Simulation summary

HfMoAl (No. 63) by Meep, on r2SCAN → extinction ratio of the wire-grid polariser at a wavelength of 365 nm 30.8 dB, TM transmittance of the wire-grid polarizer at 365 nm 67 %
Ti₅Se₈ (No. 12) by r2SCAN+rVV10 (remark: the magnetic order is undecided) → maximum local magnetic moment 0.49 μB, μ_0M_s 0.00 T, magnitude of the spin polarisation P at the Fermi energy 0.00 %, min(E_non-FM) − E_FM -3 meV per magnetic atom
ZrFe3Ge2 (P21/m), (101) surface by r2SCAN → surface energy per unit area 1.77 J/m²
(3 1 0)-oriented Ti₄VN₄ surface (No. 87) by r2SCAN → surface energy per unit area 1.74 J/m²